We ran PET-MAD-S 1.6 (machine-learned potential) on Ru6Al5Pb (Cmmm) and found that its lowest zone-center optical phonon frequency (negative if imaginary) is 102.9 cm-1.
When cubic Sr2ReCdO6 (Fm-3m) is calculated with PBEsol, the lowest zone-center optical phonon frequency (negative if imaginary) is -183.0 cm-1.
When tetragonal Ti4CoAg3 (P4/mmm) is calculated with PBEsol (remark: doubtful: it relaxed to a cell whose proportions differ from the given one's by over 8%), the lowest zone-center optical phonon frequency (negative if imaginary) is 54.80 cm-1.
When rhombohedral Nb2Os3Co (R-3m) is calculated with MACE-MPA-0 (machine-learned potential), the lowest zone-center optical phonon frequency (negative if imaginary) is -67.33 cm-1.
When trigonal Cd2Mg4S3Se3 (P3m1) is calculated with PBEsol, the lowest zone-center optical phonon frequency (negative if imaginary) is 25.51 cm-1.
We ran Stillinger-Weber (force field) on monoclinic Zn5S2SeTe2 (Cm) and found that its lowest zone-center optical phonon frequency (negative if imaginary) is 79.18 cm-1.
When orthorhombic TaCr2InB4 (Pmmm) is calculated with PBEsol, the lowest zone-center optical phonon frequency (negative if imaginary) is 84.43 cm-1.
We ran EAM (force field) on tetragonal FePd2Ni5 (I4/mmm) and found that its lowest zone-center optical phonon frequency (negative if imaginary) is 113.9 cm-1.
When hexagonal ZrPo (P6_3/mmc) is calculated with LDA, the lowest zone-center optical phonon frequency (negative if imaginary) is 96.32 cm-1.
We ran PET-OMAD-S+D3(BJ) (machine-learned potential) on orthorhombic TaNb2VN4 (Pmm2) (+1% biaxial strain in the (001) plane) and found that its lowest zone-center optical phonon frequency (negative if imaginary) is 172.7 cm-1.
We ran PET-OMat-S (machine-learned potential) on orthorhombic NbTa5Mo6 (Immm) and found that its lowest zone-center optical phonon frequency (negative if imaginary) is 108.0 cm-1.
When MgGe6 (Cmcm) is calculated with PET-OMat-S (machine-learned potential), the lowest zone-center optical phonon frequency (negative if imaginary) is 26.54 cm-1.
When ZrTiFe7 (Cm) is calculated with MACE-MPA-0 (machine-learned potential), the lowest zone-center optical phonon frequency (negative if imaginary) is 90.24 cm-1.
When Co4PdCu (P-6) is calculated with LDA, the lowest zone-center optical phonon frequency (negative if imaginary) is 147.9 cm-1.
We ran EAM (force field) on rhombohedral Co2Pt3Ni2 (R3m) and found that its lowest zone-center optical phonon frequency (negative if imaginary) is 38.93 cm-1.
We ran PET-OMat-S (machine-learned potential) on monoclinic Rh2Pt2Cu3 (C2/m) and found that its lowest zone-center optical phonon frequency (negative if imaginary) is 99.35 cm-1.
When orthorhombic BaPdSn2 (Cmcm) is calculated with PBEsol, the lowest zone-center optical phonon frequency (negative if imaginary) is 43.20 cm-1.
We ran PBEsol on ThCr2Si2-type BaPd2As2 and found that its lowest zone-center optical phonon frequency (negative if imaginary) is -32.76 cm-1.
We ran PET-OMat-S (machine-learned potential) on trigonal V2W4C3N3 (P3m1) and found that its lowest zone-center optical phonon frequency (negative if imaginary) is 68.12 cm-1.
When tetragonal Al5As4Bi (I-4) is calculated with PET-OMAD-S (machine-learned potential), the lowest zone-center optical phonon frequency (negative if imaginary) is 71.79 cm-1.
When orthorhombic TaRh5 (Cmmm) is calculated with PBEsol, the lowest zone-center optical phonon frequency (negative if imaginary) is 134.4 cm-1.
We ran EAM (force field) on Co2Cu (P2/m) and found that its lowest zone-center optical phonon frequency (negative if imaginary) is 106.4 cm-1.
When orthorhombic Ti2Ni7 (Fmmm) is calculated with PET-OMat-S (machine-learned potential), the lowest zone-center optical phonon frequency (negative if imaginary) is -61.99 cm-1.
We ran SevenNet-l3i5 (machine-learned potential) on tetragonal Mn5RuFe4 (P4/mmm) (remark: doubtful: it relaxed to a cell whose proportions differ from the given one's by over 8%) and found that its lowest zone-center optical phonon frequency (negative if imaginary) is 62.91 cm-1.
When AuRh7 (Fm-3m) is calculated with HSE12, the lowest zone-center optical phonon frequency (negative if imaginary) is 105.6 cm-1.
When orthorhombic AuCuCoSn (Ama2) is calculated with PET-OMat-S (machine-learned potential), the lowest zone-center optical phonon frequency (negative if imaginary) is 38.71 cm-1.
We ran r2SCAN+rVV10 on Ga2SeTe2 (R-3m) (remark: doubtful: it relaxed to a cell whose proportions differ from the given one's by over 8%) and found that its lowest zone-center optical phonon frequency (negative if imaginary) is -99.96 cm-1.
We ran MACE-MPA-0 (machine-learned potential) on orthorhombic HfVNi4Si4 (Cmmm) and found that its lowest zone-center optical phonon frequency (negative if imaginary) is 73.17 cm-1.
We ran PET-OMat-S (machine-learned potential) on monoclinic Hf3VMoC5 (Cm) and found that its lowest zone-center optical phonon frequency (negative if imaginary) is 120.6 cm-1.
When tetragonal Li5PSe (P4/mmm) is calculated with PBEsol, the lowest zone-center optical phonon frequency (negative if imaginary) is 128.5 cm-1, the mean high-frequency relative permittivity is 6.171, the mean long-wavelength refractive index is 2.484 and the birefringence n∥ − n⊥ relative to the optic axis is 0.003.
We ran PET-OMat-S (machine-learned potential) on orthorhombic Co3Cu3Al2 (Amm2) and found that its lowest zone-center optical phonon frequency (negative if imaginary) is 104.3 cm-1.
When ZnTa2O6 (P42/mnm) is calculated with PBEsol, the lowest zone-center optical phonon frequency (negative if imaginary) is 39.75 cm-1, the mean high-frequency relative permittivity is 5.694, the mean long-wavelength refractive index is 2.386 and the birefringence n∥ − n⊥ relative to the optic axis is 0.078.